compound; symmetry; method; result
Hf4N3; C2/m; r2SCAN; "average QTAIM atomic volume of Hf 14.5 Å³; average QTAIM atomic volume of N 11.6 Å³"
RbK2PtO4; I-4m2; r2SCAN; electron effective mass 7.70 m0
YAc(BO3)2; C2/c; r2SCAN; volume 12.5 Å3/atom
Li2HgZrF8; I-4; r2SCAN shifted to the HSE06 gap; "E_onset (direct absorption, α = 1/μm) 6.43 eV; calculated blueshift of the absorption onset from the bandgap 0.30 eV; E_onset (direct absorption, α = 10/μm) 7.02 eV; direct optical absorption coefficient α at λ = 589 nm 0.00 per μm; limiting efficiency of a 0.5-micrometre-thick solar cell based on the direct absorption spectrum 0.0 %"
Ca3MgNb2O9; P21/c; r2SCAN; calculated electronic band gap 3.95 eV
HfRhPtGa; I-4m2; r2SCAN; "average QTAIM atomic volume of Hf 12.0 Å³; average QTAIM atomic volume of Rh 17.5 Å³; average QTAIM atomic volume of Pt 20.2 Å³; average QTAIM atomic volume of Ga 13.0 Å³"
Hf7Co2Bi2; Imm2; r2SCAN; magnetic moment 0.00 μB/atom
Ba3(BO3)As; P63/mmc; r2SCAN; r2SCAN band gap without spin-orbit coupling 1.82 eV